DFT results

We ran r2SCAN on SrGaSbO (P63mc) and found that its electric field gradient (EFG) Vzz at strontium nuclei is 7.95 ×10²¹ V/m², its ηQ(Sr) is 0.00, its abs(CQ) for Sr is 58.7 MHz, its maximum strontium nuclear quadrupole resonance (NQR) frequency is 9.78 MHz, its electric field gradient (EFG) Vzz at gallium nuclei is -4.04 ×10²¹ V/m² and its ηQ(Ga) is 0.00.
When rhombohedral Ag2Br6PbSr (R-3, rhombohedral) is calculated with r2SCAN+rVV10, the electric field gradient (EFG) Vzz at lead nuclei is -3.88 ×10²¹ V/m², the ηQ(Pb) is 0.00, the electric field gradient (EFG) Vzz at bromine nuclei is 11.7 ×10²¹ V/m², the ηQ(Br) is 0.26, the abs(CQ) for Br is 87.0 MHz and the maximum bromine nuclear quadrupole resonance (NQR) frequency is 44.0 MHz.
We ran r2SCAN+rVV10 on triclinic AuF6Zr (P-1, triclinic) and found that its electric field gradient (EFG) Vzz at zirconium nuclei is -13.0 ×10²¹ V/m², its ηQ(Zr) is 0.07, its abs(CQ) for Zr is 55.5 MHz and its maximum zirconium nuclear quadrupole resonance (NQR) frequency is 16.6 MHz.
When Mg2Ag3Zn4 (C2/m) is calculated with r2SCAN, the electric field gradient (EFG) Vzz at magnesium nuclei is 0.66 ×10²¹ V/m², the ηQ(Mg) is 0.25, the abs(CQ) for Mg is 3.20 MHz and the maximum magnesium nuclear quadrupole resonance (NQR) frequency is 0.947 MHz.
When Ca4Ag5Zn2 (P2/m) is calculated with r2SCAN, the electric field gradient (EFG) Vzz at zinc nuclei is 4.01 ×10²¹ V/m², the ηQ(Zn) is 0.29, the abs(CQ) for Zn is 11.8 MHz and the maximum zinc nuclear quadrupole resonance (NQR) frequency is 3.49 MHz.
We ran r2SCAN on monoclinic PPd6 (P2_1/c, monoclinic) and found that its electric field gradient (EFG) Vzz at phosphorus nuclei is -2.08 ×10²¹ V/m² and its ηQ(P) is 0.81.
When tetragonal Ge4PdPt3Sr2 (P-4m2, tetragonal) is calculated with r2SCAN, the electric field gradient (EFG) Vzz at strontium nuclei is 1.24 ×10²¹ V/m², the ηQ(Sr) is 0.70, the abs(CQ) for Sr is 9.13 MHz, the maximum strontium nuclear quadrupole resonance (NQR) frequency is 1.46 MHz, the electric field gradient (EFG) Vzz at palladium nuclei is 6.41 ×10²¹ V/m² and the ηQ(Pd) is 0.00.
We ran r2SCAN on monoclinic Cs3F7Zr (Cm, monoclinic) and found that its electric field gradient (EFG) Vzz at zirconium nuclei is 3.66 ×10²¹ V/m², its ηQ(Zr) is 0.43, its abs(CQ) for Zr is 15.6 MHz and its maximum zirconium nuclear quadrupole resonance (NQR) frequency is 4.52 MHz.
When tetragonal LaNi2B2C (lanthanum nickel borocarbide) (I4/mmm, tetragonal) is calculated with r2SCAN, the electric field gradient (EFG) Vzz at lanthanum nuclei is 11.4 ×10²¹ V/m², the ηQ(La) is 0.00, the abs(CQ) for La is 56.8 MHz, the maximum lanthanum nuclear quadrupole resonance (NQR) frequency is 12.2 MHz, the electric field gradient (EFG) Vzz at nickel nuclei is 3.60 ×10²¹ V/m² and the ηQ(Ni) is 0.00.
When orthorhombic AgInLa2Se5 (Cmc2_1, orthorhombic) is calculated with r2SCAN+rVV10, the electric field gradient (EFG) Vzz at silver nuclei is -2.66 ×10²¹ V/m², the ηQ(Ag) is 0.71, the electric field gradient (EFG) Vzz at indium nuclei is 3.45 ×10²¹ V/m², the ηQ(In) is 0.60, the abs(CQ) for In is 64.5 MHz and the maximum indium nuclear quadrupole resonance (NQR) frequency is 10.4 MHz.
When orthorhombic Ag2Au8Si (Imm2, orthorhombic) is calculated with r2SCAN, the electric field gradient (EFG) Vzz at silver nuclei is -3.14 ×10²¹ V/m², the ηQ(Ag) is 0.45, the electric field gradient (EFG) Vzz at silicon nuclei is 3.64 ×10²¹ V/m² and the ηQ(Si) is 0.29.
We ran r2SCAN on tetragonal NiRhTa4 (I422, tetragonal) and found that its electric field gradient (EFG) Vzz at tantalum nuclei is 7.76 ×10²¹ V/m², its ηQ(Ta) is 0.32, its abs(CQ) for Ta is 595 MHz, its maximum tantalum nuclear quadrupole resonance (NQR) frequency is 126 MHz, its electric field gradient (EFG) Vzz at nickel nuclei is 1.28 ×10²¹ V/m² and its ηQ(Ni) is 0.00.
When BaCr2Nb2O11 (C2) is calculated with r2SCAN+U, the electric field gradient (EFG) Vzz at barium nuclei is -12.4 ×10²¹ V/m², the ηQ(Ba) is 0.02, the abs(CQ) for Ba is 70.5 MHz, the maximum barium nuclear quadrupole resonance (NQR) frequency is 35.3 MHz, the electric field gradient (EFG) Vzz at chromium nuclei is -7.63 ×10²¹ V/m² and the ηQ(Cr) is 0.80.
When tetragonal AlCr3Pd12 (P4/mmm, tetragonal) is calculated with r2SCAN, the electric field gradient (EFG) Vzz at aluminum nuclei is -0.24 ×10²¹ V/m², the ηQ(Al) is 0.00, the abs(CQ) for Al is 0.853 MHz and the maximum aluminum nuclear quadrupole resonance (NQR) frequency is 0.256 MHz.
We ran r2SCAN on monoclinic Au3Pd2Ti (P2_1/m, monoclinic) and found that its electric field gradient (EFG) Vzz at titanium nuclei is 1.64 ×10²¹ V/m², its ηQ(Ti) is 0.89, its abs(CQ) for Ti is 9.78 MHz and its maximum titanium nuclear quadrupole resonance (NQR) frequency is 1.92 MHz.
When C4H14CaN2O7 (P-1) is calculated with r2SCAN+rVV10, the electric field gradient (EFG) Vzz at calcium nuclei is 1.90 ×10²¹ V/m², the ηQ(Ca) is 0.02, the abs(CQ) for Ca is 1.88 MHz and the maximum calcium nuclear quadrupole resonance (NQR) frequency is 0.402 MHz.
When Nd3TaO7 (Cmcm) is calculated with r2SCAN, the electric field gradient (EFG) Vzz at tantalum nuclei is 12.9 ×10²¹ V/m², the ηQ(Ta) is 0.78, the abs(CQ) for Ta is 988 MHz and the maximum tantalum nuclear quadrupole resonance (NQR) frequency is 198 MHz.
We ran r2SCAN on monoclinic AlCuV2 (P2_1/m, monoclinic) and found that its electric field gradient (EFG) Vzz at copper nuclei is -2.40 ×10²¹ V/m², its ηQ(Cu) is 0.46, its abs(CQ) for Cu is 12.7 MHz, its maximum copper nuclear quadrupole resonance (NQR) frequency is 6.59 MHz, its electric field gradient (EFG) Vzz at aluminum nuclei is 1.08 ×10²¹ V/m² and its ηQ(Al) is 0.76.
When orthorhombic Cu2La2Si3 (Cmcm, orthorhombic) is calculated with r2SCAN, the electric field gradient (EFG) Vzz at copper nuclei is -1.45 ×10²¹ V/m², the ηQ(Cu) is 0.18, the abs(CQ) for Cu is 7.70 MHz and the maximum copper nuclear quadrupole resonance (NQR) frequency is 3.87 MHz.
We ran r2SCAN on orthorhombic RuSiZr (Pnma, orthorhombic) and found that its electric field gradient (EFG) Vzz at zirconium nuclei is -3.94 ×10²¹ V/m², its ηQ(Zr) is 0.09, its abs(CQ) for Zr is 16.7 MHz, its maximum zirconium nuclear quadrupole resonance (NQR) frequency is 5.02 MHz, its electric field gradient (EFG) Vzz at ruthenium nuclei is 5.25 ×10²¹ V/m² and its ηQ(Ru) is 0.70.
We ran r2SCAN+rVV10 on monoclinic AgBr6Mg2Rb (C2/c, monoclinic) and found that its electric field gradient (EFG) Vzz at magnesium nuclei is 0.55 ×10²¹ V/m², its ηQ(Mg) is 0.95, its abs(CQ) for Mg is 2.63 MHz and its maximum magnesium nuclear quadrupole resonance (NQR) frequency is 0.701 MHz.
When hexagonal AgRhS2 (P6_3/mmc, hexagonal) is calculated with r2SCAN, the electric field gradient (EFG) Vzz at silver nuclei is -21.0 ×10²¹ V/m², the ηQ(Ag) is 0.00, the electric field gradient (EFG) Vzz at rhodium nuclei is 4.93 ×10²¹ V/m², the ηQ(Rh) is 0.00, the electric field gradient (EFG) Vzz at sulfur nuclei is 1.87 ×10²¹ V/m² and the ηQ(S) is 0.00.
When Ca2InMoO6 (C2/m) is calculated with r2SCAN+U, the electric field gradient (EFG) Vzz at calcium nuclei is -1.87 ×10²¹ V/m², the ηQ(Ca) is 0.34, the abs(CQ) for Ca is 1.85 MHz, the maximum calcium nuclear quadrupole resonance (NQR) frequency is 0.391 MHz, the electric field gradient (EFG) Vzz at indium nuclei is 9.24 ×10²¹ V/m² and the ηQ(In) is 0.26.
We ran r2SCAN on YSc2RhIn3Ge2 (Amm2) and found that its electric field gradient (EFG) Vzz at yttrium nuclei is 2.35 ×10²¹ V/m², its ηQ(Y) is 0.74, its electric field gradient (EFG) Vzz at scandium nuclei is -1.29 ×10²¹ V/m², its ηQ(Sc) is 0.68, its abs(CQ) for Sc is 6.86 MHz and its maximum scandium nuclear quadrupole resonance (NQR) frequency is 1.40 MHz.
We ran r2SCAN on tetragonal B2BaRu2 (I4/mmm, tetragonal) and found that its electric field gradient (EFG) Vzz at barium nuclei is -28.2 ×10²¹ V/m², its ηQ(Ba) is 0.00, its abs(CQ) for Ba is 161 MHz, its maximum barium nuclear quadrupole resonance (NQR) frequency is 80.4 MHz, its electric field gradient (EFG) Vzz at ruthenium nuclei is 16.7 ×10²¹ V/m² and its ηQ(Ru) is 0.00.
When monoclinic BiSn2Te3Y6 (C2/m, monoclinic) is calculated with r2SCAN+rVV10, the electric field gradient (EFG) Vzz at tin nuclei is 1.30 ×10²¹ V/m², the ηQ(Sn) is 0.04, the electric field gradient (EFG) Vzz at bismuth nuclei is 4.17 ×10²¹ V/m², the ηQ(Bi) is 0.14, the abs(CQ) for Bi is 42.5 MHz and the maximum bismuth nuclear quadrupole resonance (NQR) frequency is 7.08 MHz.
When orthorhombic CuMo3O10·H2O (Pnma, orthorhombic) is calculated with r2SCAN+U, the electric field gradient (EFG) Vzz at copper nuclei is 24.8 ×10²¹ V/m², the ηQ(Cu) is 0.13, the abs(CQ) for Cu is 132 MHz, the maximum copper nuclear quadrupole resonance (NQR) frequency is 66.2 MHz, the electric field gradient (EFG) Vzz at hydrogen nuclei is 3.75 ×10²¹ V/m² and the ηQ(H) is 0.12.
When orthorhombic AlRuY (Pbcm, orthorhombic) is calculated with r2SCAN, the electric field gradient (EFG) Vzz at yttrium nuclei is 6.82 ×10²¹ V/m², the ηQ(Y) is 0.70, the electric field gradient (EFG) Vzz at ruthenium nuclei is 9.12 ×10²¹ V/m², the ηQ(Ru) is 0.72, the abs(CQ) for Ru is 101 MHz and the maximum ruthenium nuclear quadrupole resonance (NQR) frequency is 28.1 MHz.
When orthorhombic RuTa3W (Cmcm, orthorhombic) is calculated with r2SCAN, the electric field gradient (EFG) Vzz at tungsten nuclei is -6.71 ×10²¹ V/m², the ηQ(W) is 0.27, the electric field gradient (EFG) Vzz at ruthenium nuclei is 1.78 ×10²¹ V/m², the ηQ(Ru) is 0.70, the abs(CQ) for Ru is 19.8 MHz and the maximum ruthenium nuclear quadrupole resonance (NQR) frequency is 5.50 MHz.
We ran r2SCAN on BaC2 (C2/c) and found that its electric field gradient (EFG) Vzz at barium nuclei is 3.94 ×10²¹ V/m², its ηQ(Ba) is 0.58, its abs(CQ) for Ba is 22.5 MHz, its maximum barium nuclear quadrupole resonance (NQR) frequency is 11.9 MHz, its electric field gradient (EFG) Vzz at carbon nuclei is -6.80 ×10²¹ V/m² and its ηQ(C) is 0.02.
When trigonal AgO6Te2 (P-31m, trigonal) is calculated with r2SCAN, the electric field gradient (EFG) Vzz at silver nuclei is -1.70 ×10²¹ V/m², the ηQ(Ag) is 0.00, the electric field gradient (EFG) Vzz at tellurium nuclei is 4.87 ×10²¹ V/m², the ηQ(Te) is 0.00, the electric field gradient (EFG) Vzz at oxygen nuclei is 12.9 ×10²¹ V/m² and the ηQ(O) is 0.74.
When La3RhPt2In3 (P-62m) is calculated with r2SCAN, the electric field gradient (EFG) Vzz at indium nuclei is 3.68 ×10²¹ V/m², the ηQ(In) is 0.95, the abs(CQ) for In is 68.7 MHz and the maximum indium nuclear quadrupole resonance (NQR) frequency is 10.6 MHz.